Calculated properties

We ran r²SCAN with HSE06 band edges on Ca₃WO₆ (space group P2₁/c, no. 14) (remark: only lower bounds) and found that its p-type pinning energy E_pin(p) − E_VBM is 1.59 eV and its depth of the n-type pinning level below EC is 0.27 eV.
We ran r²SCAN with HSE06 band edges on InF₃ (space group R3̄c, no. 167) (remark: only lower bounds) and found that its p-type pinning energy E_pin(p) − E_VBM is 0.55 eV and its depth of the n-type pinning level below EC is -0.50 eV.